We ran PBE+D3(BJ) on an atomically thin sheet of ReS₄Ta [Pm, #6] (2 monolayers) (remark: doubtful) and found that its E_vac − E_CBM is 4.5 eV. We ran PBE on a B_Si center (site 2 of 2) in GeO₈Si₃ [P4̄, #81] (1 in every 6 substituted) (remark: doubtful: it includes the strain energy of another functional's geometry) and found that its substitution energy E_sub is 4.3 eV.